Calculated properties

Compound  System  Method  Remark  Result
Pca2_1 HfO₂(111) ferroelectric capacitor with Ni(111) electrodes under short-circuit boundary conditions  single-domain slab with 6 cation planes, fcc nickel strained to fit it, atomically abrupt interfaces, polarization measured from the cubic fluorite structure  RPBE on r2SCAN+rVV10 geometries  not checked against measurements  out-of-plane electric field in the film (negative if it opposes the polarization) 0.3 MV/cm
initially clean Ag(111) after adsorption of 3.5 O atoms per nm²  reaction H2O(g) → O(surface) + H2(g), surface area of 0.86 nm² per cell  RPBE//r2SCAN+rVV10  r2SCAN+rVV10 missed its lab check  mean reaction energy (from zero up to this coverage) 2.33 eV